Simulation summary

With HSE06 hybrid DFT, we obtain for a Ge<sub>i</sub> center in Y<sub>4</sub>GeTe<sub>4</sub> [C2/m] (remark: further charges may be stable) a transition level above valence band (+2/+1) of 0.14 eV, a transition level below conduction band (+2/+1) of 0.03 eV, a transition level above valence band (+1/0) of 0.17 eV and a transition level below conduction band (+1/0) of 0.00 eV.
With HSE06 hybrid DFT, we obtain for a Fe<sub>Na</sub> center in PbNaB<sub>5</sub>O<sub>9</sub> [P2<sub>1</sub>/c] a transition level above valence band (+2/+1) of 0.99 eV, a transition level below conduction band (+2/+1) of 4.95 eV, a transition level above valence band (+1/0) of 4.23 eV, a transition level below conduction band (+1/0) of 1.71 eV, a transition level above valence band (0/-2) of 5.26 eV and a transition level below conduction band (0/-2) of 0.69 eV.
With HSE06 hybrid DFT, we obtain for Hf on Lu's site in Lu4Hf3O12 [P-1] (site 2i at 0.39 0.7 0.87) a transition level above valence band (+1/-1) of 5.45 eV and a transition level below conduction band (+1/-1) of 0.75 eV.
Calculations on Zr on Zn's site in ZnTe [F-43m] with HSE06 hybrid DFT yield a transition level above valence band (+2/+1) of 0.66 eV, a transition level below conduction band (+2/+1) of 1.67 eV, a transition level above valence band (+1/0) of 1.43 eV and a transition level below conduction band (+1/0) of 0.89 eV.
Calculations on a Li<sub>Hg</sub> center in HgCu<sub>2</sub>GeTe<sub>2</sub>Se<sub>2</sub> [C2] with r2SCAN+rVV10 with HSE06 band edges yield a transition level above valence band (0/-1) of 0.06 eV and a transition level below conduction band (0/-1) of 0.36 eV.
With HSE06 hybrid DFT, we obtain for an I<sub>Se</sub> center in BaSe<sub>3</sub> [P-42<sub>1</sub>m] (site 4e at 0.19 0.69 0.48) a transition level above valence band (+1/0) of 1.01 eV, a transition level below conduction band (+1/0) of 0.91 eV, a transition level above valence band (0/-1) of 1.43 eV and a transition level below conduction band (0/-1) of 0.48 eV.
With DD-RSH-CAM, we obtain for substitutional antimony on the tin site in AgSnO(PO₄) [C2/c] a transition level above valence band (+1/-1) of 4.09 eV and a transition level below conduction band (+1/-1) of 1.01 eV.
Calculations on the Al<sub>Zr</sub>–La<sub>Zr</sub> center in monoclinic ZrO<sub>2</sub> with PBE0 (remark: the host may rearrange around Al_Zr–La_Zr(0)) yield a transition level above valence band (0/-2) of 2.04 eV.